Calculated properties

Calculations on Ag substituting for one Si atom at a depth of 4.1 Å in Si-terminated NbSi2(10-12) with BEEF-vdW on rescaled rev-vdW-DF2 geometries (remark: the same calculation in rev-vdW-DF2 missed its lab check on pure metals) yield a substitution energy (Ag taken from solid Ag, Si returned to solid Si) of 2.64 eV.
Calculations on a t-Hf0.5Zr0.5O2 (112) slab in vacuum (P42/nmc, 8 cation layers) (hkl for a 3.6 × 3.6 × 5.2 Å cell, Hf/Zr planes alternating, 1 × (O → 2 F) per face per 37 Å²) with r2SCAN+rVV10 (remark: not checked against measurements; the film left that phase as it relaxed, and what it became depends on the search; rough, as the bare film leaves this phase) yield an energy change from the bare film (per O replaced by 2 F, taking up HF and giving off H2O, negative if favorable) of -3.220 eV.
Calculations on vacancy-assisted magnesium migration in tungsten disilicide (WSi2) (I4/mmm) (substitutional on the Si site, paired with V_Si) with optB86b-vdW on r2SCAN geometries (remark: not checked against measurements; may not be converged with the cell's size) yield a solute-vacancy binding energy (positive if they attract) of -0.13 eV.
With LAK on r2SCAN geometries, we obtain for crystalline InAs (F-43m) containing 6.25 P_As impurities per hundred As sites (1.1×10²¹ cm⁻³) (periodically repeated neutral impurity, at the pure host's r2SCAN+rVV10 lattice constants, SOC not included) (remark: the same calculation in HSE06 missed its lab check) a calculated change in the band gap on doping (between the host-like band edges) of 0.020 eV.
With r2SCAN+rVV10, we obtain for Hf(NEt2)4 adsorbed on bare β-Mo2N(001) (coverage 0.69 per nm², intact) (remark: the surface is metastable, as it has a lower form) a deformation energy of the surface of 0.85 eV, a deformation energy of the adsorbate of 3.41 eV, an interaction energy of the deformed adsorbate and surface of -7.43 eV and a nonlocal dispersion term of the adsorption energy of -1.94 eV.
With r2SCAN on r2SCAN+rVV10 geometries, we obtain for a surface Al atom (bonded to 6 Ni and 4 Al, and to O of the adsorbate; 0.1 Å above the adsorbate-free surface's top heavy atom; one of 2 alike) beside intact adsorbed HCOOH on bare NiAl (110) substrate (surface coverage 1.08 nm⁻²) a Bader charge of Al (ground state) of 1.89 e, a Bader charge of Al (with the core hole, counting its charge) of 0.62 e and a range of the initial-state Al 2p3/2 shifts over the like atoms (highest less lowest) of 0.25 eV.
Calculations on interstitial F next to interstitial H in InGaZnO4 (P2/m) (Ga and Zn ordered in rows, charge 0, atom: Ga with 5 O at 1.90 to 2.08 Å and 1 F at 1.93 Å, 1.9 Å from the defect) with r2SCAN meta-GGA yield a Bader charge of Ga (ground state) of 1.99 e and a change in the Bader charge of Ga (from the perfect crystal) of 0.06 e.
Calculations on an adlayer of NH3 on Mo(111) (1.2 nm² cell) with rev-vdW-DF2 yield a work function (0.8 per nm²) of 3.64 eV, a mean Bader charge per adsorbate (0.8 per nm²) of 0.04 e, a work function (3.3 per nm²) of 2.56 eV, a mean Bader charge per adsorbate (3.3 per nm²) of -0.03 e, a work function (5.8 per nm²) of 2.27 eV and a mean Bader charge per adsorbate (5.8 per nm²) of -0.10 e.
Calculations on Cd-doped tetragonal (P42/nmc) ZrO2 with Cd on 3.12% of cation sites and compensating vacancies on 1.56% of O sites (stress-free, Zr31CdO63 SQS supercell, one configuration) with r2SCAN meta-GGA (remark: the same calculation in r2SCAN+rVV10 missed its lab check) yield a mean static permittivity (at fixed strain) of 54.4, a lowest principal static permittivity (at fixed strain) of 19.3, a middle principal static permittivity (at fixed strain) of 70.5 and a highest principal static permittivity (at fixed strain) of 73.5.
Calculations on Sc-doped m-ZrO2 (P21/c), 6.25 cat% Sc, with 1.56% compensating O vacancies (in-plane cell vectors of the polar phase's (001) plane scaled by -1% biaxial strain, own orientation of lowest energy, one special quasi-random Zr30Sc2O63 cell) with r2SCAN meta-GGA (remark: not checked against measurements) yield an energy relative to the polar Pca21 film of -40.3 meV per formula unit.
Calculations on the reaction RhCl3* → RhCl2* + Cl* on Si-terminated MnP-type RhSi(011) (axes b < a < c) precovered with 3.8 N(CH3)2 per nm² (supercell area of 1.58 nm²) with harmonic transition-state theory on RPBE//rev-vdW-DF2 (remark: the layer rearranges into a higher form than its reference, and a lower one may exist; may be too fast, as any rise to the separated fragments isn't counted) yield a log10 of the reaction probability per collision from the gas (300 °C, if the layer doesn't block it) of 0.0.
With ωB97M-V//ωB97X-D3(BJ), we obtain for the gas-phase dissociative ionization e⁻ + Co(CO)2(NO)(NCMe) → Co(CO)(NO)(NCMe)⁺ + CO + 2 e⁻ (NCMe: acetonitrile) (remark: not checked against measurements; far from the other functionals; spin-contaminated) a thermochemical threshold energy at 0 K of 7.23 eV.